Simulation summary

Ba<sub>2</sub>CuO<sub>4</sub> (barium copper oxide) in I4/mmm, (001)-oriented surface, 6.4-Å-thick slab
functional: r²SCAN+D3(BJ)-ATM
electronic DOS in a window of about ±0.2 eV centered on the Fermi energy: 0.657 states/eV per atom

TeSeO<sub>4</sub> in C222<sub>1</sub>
functional: PBEsol
remark: doubtful: the cell and its end members may not have kept one structure
energy relative to the composition-weighted average of TeO<sub>2</sub> and SeO<sub>2</sub> in their P41212 forms: 10.80 meV atom⁻¹

MoMnInC in P-3m1, Mg substituting for Mn, 1 in 8
functional: r²SCAN+rVV10
electronic DOS in a window of about ±0.4 eV centered on the Fermi energy: 0.471 states/eV per atom
spin polarization near the Fermi level: -4.52 %
M<sub>tot</sub> per cell: 15.44 μB
maximum site-projected spin moment: 2.643 μB

BaTi<sub>4</sub>S<sub>8</sub> (barium titanium sulfide) in R-3m, neutral interstitial O atom (O<sub>i</sub>), supercell size: 26 atoms, reference: pure elements
functional: MS-B86bl
remark: doubtful: it includes the strain energy of another functional's geometry
ΔE<sub>f</sub>: -0.6 eV

HgCdSSe in Pmn2<sub>1</sub>
functional: PBEsol
incompressibility: 55 GPa

ilmenite-type ZnSnO3 in R-3, (0001) surface, 14.0 Å film
functional: LDA
remark: doubtful: it includes the strain energy of another functional's geometry
specific surface energy: 0.6 J/m²

SrScSb (strontium scandium antimonide) in P4/nmm, neutral Sr self-interstitial (Sr<sub>i</sub>), supercell size: 24 atoms, reference: pure elements
functional: r²SCAN
ΔE<sub>f</sub>: 3.3 eV

(111) intermetallic Co<sub>3</sub>Pd surface in Pm-3m, 8.3-Å-thick slab
functional: r²SCAN
work function φ: 4.9 eV

CaCu<sub>6</sub>O<sub>8</sub> (calcium copper oxide) in Fm-3m, O-site Cl (Cl<sub>O</sub>), site fraction 1/32
functional: PBEsol
substitution energy: 1.6 eV

(110) Zr<sub>8</sub>C<sub>3</sub>N<sub>2</sub> surface in C2/m, 11.1-Å-thick slab
functional: LDA
remark: doubtful: it includes the strain energy of another functional's geometry
specific surface energy: 2.5 J/m²

intermetallic Mo<sub>2</sub>W<sub>6</sub>Cr in Immm
functional: r²SCAN+rVV10
ΔE<sub>f</sub>: 0.1 eV atom⁻¹

Cu<sub>2</sub>O (copper oxide) in P4<sub>3</sub>2<sub>1</sub>2, (101)-oriented surface, 10.5-Å-thick slab
functional: r²SCAN+D3(BJ)-ATM
remark: doubtful: the cells may differ in a second way, such as a distortion that only some of them made, so their differences needn't come from the stated change
calculated band gap E<sub>g</sub>: 0.4 eV
experimental value: bulk Cu2O (Pn-3m): band gap 2.0 eV (0 K)

Nb<sub>2</sub>Cr<sub>3</sub>C<sub>2</sub> (niobium chromium carbide) in C2/m
functional: OFR2
mean atomic volume: 11 Å³/atom

intermetallic RuPt<sub>2</sub> in I4/mmm
functional: rev-vdW-DF2
electronic DOS in a window of about ±0.2 eV centered on the Fermi energy: 1.458 states/eV per atom
average Fermi velocity: 3.874 10⁵ m/s

(001) intermetallic Ba<sub>3</sub>AuAg<sub>3</sub> surface in C2/m, 15.9-Å-thick slab
functional: HSE06
remark: doubtful: it includes the strain energy of another functional's geometry
specific surface energy: 0.4 J/m²

intermetallic Nb<sub>5</sub>Pt<sub>4</sub>Cu in P4/mmm, neutral antisite Nb on the Pt sublattice (Nb<sub>Pt</sub>) (site 1 of 2), supercell size: 40 atoms, reference: pure elements
functional: PBEsol
remark: doubtful
ΔE<sub>f</sub>: 2.3 eV